PBEsol run on NiNbP2 (space group P63/mmc) finished: phonon-limited resistivity at 300 K = 15.1 μΩ cm
r2SCAN run on VW (space group Fd-3m) finished: phonon-limited resistivity at 300 K = 8.9 μΩ cm
PBEsol run on Sc2HfIr2 (space group P-3m1) finished: phonon-limited resistivity at 300 K = 15.3 μΩ cm
PBEsol run on Be2Cu (space group Fd-3m) finished: phonon-limited resistivity at 300 K = 5.1 μΩ cm
r2SCAN run on Lu2ZnSb (space group No. 38) finished: phonon-limited resistivity at 300 K = 34.1 μΩ cm
PBEsol run on ScNi (space group No. 221) finished: phonon-limited resistivity at 300 K = 8.3 μΩ cm
r2SCAN run on ScPd5Sb (space group P4/mmm), on the lattice of ScPd5As finished: phonon-limited resistivity at 300 K = 13.6 μΩ cm
PBEsol run on La2Ni2SiP (space group No. 187) finished: phonon-limited resistivity at 300 K = 46.3 μΩ cm
PBEsol run on MgYCu2Si2 (space group No. 164), constrained to the MgYPt2Si2 lattice finished: phonon-limited resistivity at 300 K = 24.2 μΩ cm
PBEsol run on LaPt2Sn2 (space group I4/mmm) finished: phonon-limited resistivity at 300 K = 16.2 μΩ cm
PBEsol run on ZrAgInSn (space group No. 47) finished: phonon-limited resistivity at 300 K = 14.6 μΩ cm
r2SCAN run on TiVGe2Si2 (space group No. 22), constrained to the TiNbGe2Si2 lattice finished: phonon-limited resistivity at 300 K = 23.3 μΩ cm
r2SCAN run on Y2Pt3Zn (space group R-3m) finished: phonon-limited resistivity at 300 K = 25.3 μΩ cm
r2SCAN run on RuPd (space group No. 166) (remark: doubtful) finished: phonon-limited resistivity at 300 K = 16.8 μΩ cm
r2SCAN run on SrCu4In (space group No. 216) finished: phonon-limited resistivity at 300 K = 17.9 μΩ cm
PBEsol run on body-centered cubic Nb finished: phonon-limited resistivity at 300 K = 16.4 μΩ cm; vs measured: resistivity = 15.22 μΩ cm (bcc, 273 K)
PBEsol run on Ir2NiAgAl4 (space group No. 65) finished: phonon-limited resistivity at 300 K = 16.4 μΩ cm
r2SCAN run on Y3CuZn3Si2 (space group No. 189) finished: phonon-limited resistivity at 300 K = 38.9 μΩ cm
PBEsol run on Hf2GaSb3 (space group No. 115), constrained to the Hf2SnSb3 lattice finished: phonon-limited resistivity at 300 K = 51.8 μΩ cm
r2SCAN run on Hf3Mo2Pd (space group No. 123), constrained to the Nb3Mo2Pd lattice finished: phonon-limited resistivity at 300 K = 22.9 μΩ cm
PBEsol run on PtPd3 (space group No. 139) finished: phonon-limited resistivity at 300 K = 11.3 μΩ cm
r2SCAN run on TiCu2Al3 (space group P4/mmm) finished: phonon-limited resistivity at 300 K = 16.7 μΩ cm
PBEsol run on Pd2AgSn2 (space group P3m1) finished: phonon-limited resistivity at 300 K = 17.6 μΩ cm
r2SCAN run on PtNi2Al3 (space group No. 123) finished: phonon-limited resistivity at 300 K = 10.6 μΩ cm
r2SCAN run on VIr7 (space group No. 225) finished: phonon-limited resistivity at 300 K = 9.0 μΩ cm
PBEsol run on Nb2W (space group No. 139) finished: phonon-limited resistivity at 300 K = 9.2 μΩ cm
r2SCAN run on TiN (space group P63/mmc) finished: phonon-limited resistivity at 300 K = 17.2 μΩ cm; vs measured: TiN (Fm-3m): resistivity = 25 μΩ cm (bulk)
PBEsol run on La4Zn2O (space group I4/mmm) finished: phonon-limited resistivity at 300 K = 46.1 μΩ cm
PBEsol run on Ta5Ru3 (space group No. 65) finished: phonon-limited resistivity at 300 K = 29.5 μΩ cm
PBEsol run on Ti4Al3 (space group No. 139) finished: phonon-limited resistivity at 300 K = 69.6 μΩ cm
r2SCAN run on TaTiSi (space group I4/mmm) finished: phonon-limited resistivity at 300 K = 20.6 μΩ cm
r2SCAN run on Sc3CuGa5 (space group No. 189) finished: phonon-limited resistivity at 300 K = 43.2 μΩ cm